Calculated properties

When Si: silicon with 3 Si removed, in charge state −2, structure 261d5c is calculated with PBEsol, the E − E_start is -1.39 eV.